surface SiH3CH3 splitting into CH3 and SiH3, all adsorbed, on Ni/Si-terminated NiSi(111) precovered with 2.6 PF3 per nm², 1.16 nm² surface supercell
functional: r²SCAN+rVV10//rev-vdW-DF2
remark: the same calculation in rev-vdW-DF2 missed its lab check on clean surfaces' barriers
E_a from the adsorbed reactant: 1.49 eV
reverse activation energy relative to the separately adsorbed products: 2.99 eV
apparent activation energy relative to the gas-phase reactant: 1.05 eV

NH3-aided breaking of the Si-Si bond by H2O under aqueous conditions in silicon modeled as the cluster SiH2F-SiH3, plus 3 explicit H2O, etchant conc. 1 M, proceeding associatively
functional: ωB97M-V/SMD//B3LYP-D4
remark: this method missed its lab check; the change with temperature is unreliable
overall free-energy barrier ΔG‡ (80 °C, largest climb from the reactants or any earlier minimum): 51.4 kJ/mol
common logarithm of the transition-state theory (TST) rate per bond per second in 1 molar etchant at 80 °C: 5.3